Calculated properties

Formula & System & Method & Remark & Quadrupole coupling C_Q of ⁶⁷Zn [MHz] \\
\hline
amorphous InGaZnO$_4$ (a-InGaZnO$_4$) & Zn atom (bonded to 4 O; 3.62 Å from the defect) at interstitial H (charge -1; as a hydroxyl; nearest metals Ga at 2.3 Å, In at 2.8 Å, In at 2.9 Å, In at 3.2 Å and In at 3.3 Å) & HSE06 on r2SCAN geometries & such values missed their lab check; a learned potential made the glass; it may ionize in a larger cell; metals trap two of the electrons, and in HSE06 such forms are almost never as stable as charge +1 & 28.0 \\